Crystal & Case & Theory & Remark & ΔBE(Si 2p) vs. the interior mean of defect-free Si [eV] \\
\hline
nitrided Si(001)/SiO$_{2}$ stack & Si atom (bonded to 1 O at 1.63 Å, 1 F at 1.64 Å and 2 Si at 2.33 to 2.34 Å; bonded to the added F; 1.3 Å into the Si from the interface) at a regular Si-Si bond with added 2 F (charge 0; 1.3 Å into the Si from the interface) in a stack & r2SCAN ΔSCF on HSE06 geometries & atoms' shifts narrowly missed their lab check; one small model of the interface; the frozen core made Si's shifts 12% too large in test molecules & 2.16 \\